MACE-MPA-0 (machine-learned potential) run on VF2 (space group P42/mnm), +1% biaxial strain in the (001) plane finished: energy relative to the unstrained cell = 0.846 meV/atom, mean in-plane stress, positive in tension = 1.013 GPa
optB88-vdW run on ScSnGeSbSe5 (space group P3m1), -2% biaxial strain in the (0001) plane (remark: doubtful: it includes the strain energy of another functional's geometry) finished: energy relative to the unstrained cell = 5.954 meV/atom
Stillinger-Weber (force field) run on ordered CdS0.2Te0.8 (space group #160), +1.6% uniaxial strain along [11-20] finished: energy relative to the unstrained cell = 1.505 meV/atom, uniaxial stress, positive in tension = 0.944 GPa
PET-OMat-S (machine-learned potential) run on ZrWC2 (space group #187), +2% biaxial strain in the (0001) plane, other dimensions held finished: energy relative to the unstrained cell = 17.74 meV/atom, mean in-plane stress, positive in tension = 11.50 GPa
DFT-PBE run on ordered Sc0.5In0.5N (space group #8), -2.25% uniaxial strain along [010], other dimensions held (remark: doubtful) finished: energy relative to the unstrained cell = 7.483 meV/atom
MACE-MPA-0 (machine-learned potential) run on KLaHfSnO6 (space group #99), +3.6% biaxial strain in the (001) plane finished: energy relative to the unstrained cell = 31.39 meV/atom, mean in-plane stress, positive in tension = 9.464 GPa
DFT-PBEsol run on ordered PbS0.75Se0.25 (space group #166), -1.5% biaxial strain in the (0001) plane finished: energy relative to the unstrained cell = 3.028 meV/atom, mean in-plane stress, positive in tension = -1.240 GPa
PET-OMAD-S (machine-learned potential) run on LiCuIn2Se4 (space group #82), -1.2% biaxial strain in the (001) plane finished: energy relative to the unstrained cell = 1.023 meV/atom, mean in-plane stress, positive in tension = -0.558 GPa
DFT-r2SCAN run on LaBiAl2O6 (space group I-42m), -1.5% uniaxial strain along [001], other dimensions held finished: energy relative to the unstrained cell = 2.936 meV/atom, uniaxial stress, positive in tension = -5.441 GPa
MACE-MPA-0 (machine-learned potential) run on LaFe2P2 (space group #139), +1.6% biaxial strain in the (001) plane, other dimensions held finished: energy relative to the unstrained cell = 9.453 meV/atom, mean in-plane stress, positive in tension = 5.853 GPa
SCAN run on Ge2Si (space group #12), -0.5% biaxial strain in the (001) plane finished: energy relative to the unstrained cell = 0.631 meV/atom, mean in-plane stress, positive in tension = -0.884 GPa
DFT-PBEsol run on ordered LiTa0.5Nb0.5O3 (space group #107), +1.5% biaxial strain in the (001) plane, other dimensions held finished: energy relative to the unstrained cell = 6.195 meV/atom, mean in-plane stress, positive in tension = 5.247 GPa
DFT-PBE run on Cu2ZnGeTe4 (space group I-42m), +1% biaxial strain in the (100) plane finished: energy relative to the unstrained cell = 1.048 meV/atom, mean in-plane stress, positive in tension = 0.617 GPa
PET-OMAD-S (machine-learned potential) run on Co2InSb (space group C2/m), -4.5% biaxial strain in the (100) plane finished: energy relative to the unstrained cell = 46.92 meV/atom, mean in-plane stress, positive in tension = -9.152 GPa
DFT-PBEsol run on Cs2KInI6 (space group #225), -2.4% biaxial strain in the (001) plane finished: energy relative to the unstrained cell = 6.032 meV/atom, mean in-plane stress, positive in tension = -0.880 GPa
MACE-MPA-0 (machine-learned potential) run on CoCl2, two-dimensional crystal, +1.2% biaxial strain in its plane finished: energy relative to the unstrained cell = 1.751 meV/atom, mean in-plane stress, positive in tension = 0.633 N/m